[LDA] ZrMo3CN3 (Amm2) (remark: doubtful: it includes the strain energy of another functional's geometry): ΔEf = -0.76 eV/atom
[vdW-DF3-opt1] Ti4MoPd (P4/mmm) (remark: doubtful: it includes the strain energy of another functional's geometry): ΔEf = -0.26 eV/atom
[rMS-RPBEl] PdCuAl2 (P4/mmm): ΔEf = -0.62 eV/atom
[r2SCAN+rVV10] Cs2CuAuO4 (Amm2) (remark: doubtful: it includes the strain energy of another functional's geometry): ΔEf = -1.04 eV/atom
[HSE] Co3In2Ge2 (Immm): ΔEf = 0.24 eV/atom
[r2SCAN+D3(BJ)] AlAsSe3 (C2/m): ΔEf = -0.48 eV/atom
[MS2] Ru3Rh2Pt (P3m1): ΔEf = 0.03 eV/atom
[SevenNet-l3i5 (machine-learned potential)] LuCuSnS3 (P21/m): ΔEf = -1.05 eV/atom
[r2SCAN+SOC] K2Tl3InI6 (C2): ΔEf = -1.10 eV/atom
[r²SCAN] Ti3CN2 (Immm): ΔEf = -1.68 eV/atom
[GGA-PBEsol] VCu (Pmma): ΔEf = 0.10 eV/atom
[HSE] V2W (P-3m1) (remark: doubtful: it includes the strain energy of another functional's geometry): ΔEf = -0.06 eV/atom
[HSE] Cu2Ga2Sn (P-3m1): ΔEf = 0.06 eV/atom
[optPBE-vdW] La2GaSi2 (P4/mbm): ΔEf = -0.64 eV/atom
[GGA-PBEsol] MgTiAuLi (F-43m): ΔEf = -0.32 eV/atom
[PET-MAD-S 1.6 (machine-learned potential)] Ba3Hf2TiP6 (C2/m): ΔEf = -1.27 eV/atom